First-principles data

Q: What does r²SCAN+rVV10 give for Zr₈N₂O(010) surface (C2/m, #12) (7.6 Å thick film)?
A: The WF is 3.05 eV.

Task: estimate the LDA result for Cu₂FeSnS₄(100) surface (I4̄2m, #121) (8.1 Å thick film) (remark: not the ground state).
Answer: WF 5.28 eV

Q: What does GGA-PBEsol give for KAgF₃(100) surface (Pnma, #62) (6.2 Å thick film)?
A: The WF is 6.12 eV.

Q: What does r²SCAN give for HfNb₅C₄(100) surface (C2/m, #12) (13.2 Å thick film)?
A: The WF is 4.24 eV.